## Hf4 S7 Se1 (No. 156), arsenic replacing sulfur (site 2 of 3), 1 out of 21
DFT (LDA) results
remark: doubtful
net spin moment of the cell: 0.273 μB
largest spin moment on one atom: 0.033 μB